Calculated properties

a single Co adatom on Mo(110) under 1.5% of biaxial compression; r2SCAN+rVV10 (remark: functionals disagree on its spin); shortest interatomic distance to Mo at the equilibrium adsorption site (lowest in energy): 2.39 angstrom; had at the global-minimum site (zero at the clean surface's outermost atom): 1.80 angstrom; Bader charge at the most stable site: -0.25 e; size of the adatom's Hirshfeld spin moment at its lowest-energy binding site: 1.97 μ_B